{"formula": "Rh3Cu6In2Sn", "sg": "C2/m", "xc": "optPBE-vdW", "DOS near E_F (about ±0.4 eV) [states/eV per atom]": 0.334, "energy of mixing ΔE_mix (reference states: RhCu2In and RhCu2Sn, both in space group P4/mmm) [meV/atom]": -7.724}
{"formula": "AuCo2MnN", "sg": "P4/mmm", "xc": "PBEsol", "remark": "doubtful: two programs disagree under PBEsol; without LO-TO splitting", "highest phonon wavenumber at q = 0 (without LO–TO splitting) [cm^-1]": 567}
{"formula": "GaGd3O", "sg": "Pm-3m", "xc": "LDA+U", "remark": "not the ground state", "DOS near E_F (about ±0.4 eV) [states/eV per atom]": 0.523, "spin polarisation in the vicinity of the Fermi level [%]": 20.71, "maximum site-projected spin moment [Bohr magnetons]": 6.971}
{"formula": "Fe2Pt3Mn", "sg": "C2/m", "xc": "PBEsol+DMFT", "remark": "not the ground state", "highest long-lived on-site d-electron moment in the paramagnetic (PM) phase [Bohr magnetons]": 3.872, "maximum equal-time d-shell moment [Bohr magnetons]": 3.988}
{"formula": "MgLiCuSnS4", "sg": "I-4", "case": "+3% biaxial strain in the (001) plane", "xc": "r2SCAN", "remark": "without LO-TO splitting", "highest phonon wavenumber at q = 0 (without LO–TO splitting) [cm^-1]": 367}
{"formula": "BrH2La", "sg": "R-3m", "xc": "LDA", "frequency of the lowest Γ-point optical mode (negative values denote imaginary frequencies) [cm^-1]": 41.57}
{"formula": "Ga4AlP4As", "sg": "Imm2", "case": "-1.6% biaxial strain in the (010) plane", "xc": "DD-r²SCANH", "calculated E_g [eV]": 2.0}
{"formula": "AuLaS3", "sg": "P21/m", "xc": "r2SCAN", "volumetric mass density [g/cc]": 5.690, "mean nearest-neighbour distance [Å]": 2.481, "lattice constant a [Å]": 4.444, "b [Å]": 7.647, "c-axis length [Å]": 7.634, "β (conventional cell) [deg]": 103.6}
{"formula": "CuRhTe4", "sg": "P2/m", "case": "at 8 GPa", "xc": "MACE-MPA-0 (machine-learned potential)", "remark": "without LO-TO splitting", "highest phonon wavenumber at q = 0 (without LO–TO splitting) [cm^-1]": 199}
{"formula": "GaRu5", "sg": "Cmmm", "xc": "r2SCAN", "Debye temperature from elastic wave velocities [K]": 409.4}
{"formula": "PSe4Y", "sg": "P-1", "xc": "rVV10", "m_e* [mₑ]": 0.60}
{"formula": "HKNaP", "sg": "P3m1", "xc": "r2SCAN", "remark": "without LO-TO splitting", "highest phonon wavenumber at q = 0 (without LO–TO splitting) [cm^-1]": 2216}